First-principles data

PdRe2O8 in C2/m, no. 12 by r2SCAN+rVV10 => magnetic moment 0.00 μB per atom
RbVMoBr6 in P3m1 by r2SCAN+U+rVV10 => magnetic moment 0.00 μB per atom
LiCo(SO4)F in P-1, no. 2 by DFT (r2SCAN) (remark: the magnetic order is undecided) => magnetic moment 0.38 μB per atom
SmMgPt in P-62m, no. 189 by DFT (PBE) (remark: 4f moments left out) => magnetic moment 0.00 μB per atom
Li2Ba2BeSi5O14 in C2, no. 5 by DFT (r2SCAN) => magnetic moment 0.00 μB per atom
D1a WNi4 by DFT (r2SCAN) => magnetic moment 0.00 μB per atom
Sr2BiFeO6 in I4/m by r2SCAN+U => magnetic moment 0.00 μB per atom
cubic perovskite RbPaO3 by DFT (r2SCAN) => magnetic moment 0.00 μB per atom
LuYCl6 in C2, no. 5 by r2SCAN+rVV10 => magnetic moment 0.00 μB per atom
BaMn2O3 in Immm by r2SCAN+U => magnetic moment 0.00 μB per atom
As in Im-3m by r2SCAN+rVV10 => magnetic moment 0.00 μB per atom
Li3Ni2TaO6 in Fddd, no. 70 by r2SCAN+U => magnetic moment 0.00 μB per atom